{"compound": "rutile-type TiO2 with 1 substitutional Mg on the Ti sublattice and 1 vacancy on the O sublattice per 8-formula-unit cell", "system": "lowest arrangement found, (001) film at +2% biaxial strain, space group Cm", "method": "r2SCAN+rVV10", "remark": "not checked against measurements", "mean bond length of Mg [Å]": 2.007, "shortest bond of Mg [Å]": 1.962, "effective coordination number of Mg": 5, "largest displacement of Mg from its ideal site [Å]": 0.14, "mean bond length of Ti [Å]": 1.937, "shortest bond of Ti [Å]": 1.732}
{"compound": "wurtzite MgO with 1 Be for Mg in 16 formula units", "system": "stress-free, space group Pm", "method": "r2SCAN+rVV10", "remark": "not checked against measurements; the wurtzite cell's phonons weren't tested", "mean bond length of Mg [Å]": 2.024, "effective coordination number of Mg": 4.9, "mean bond length of Be [Å]": 1.763, "effective coordination number of Be": 4}